monoclinic Al5AsIn2P3Sb3 [No. 8]
functional: r²SCAN
formation energy: -0.41 eV/atom

TiOBr [Pmmn], sheet, 1 layer
functional: SevenNet-0 (machine-learned potential)
remark: doubtful: it includes the strain energy of another functional's geometry
formation energy: -2.22 eV/atom

cubic In4S3Se [No. 221]
functional: r²SCAN
formation energy: -0.54 eV/atom

monoclinic YAl3P4 (yttrium aluminum phosphide) [No. 8]
functional: SCAN
remark: doubtful: it includes the strain energy of another functional's geometry
formation energy: -0.76 eV/atom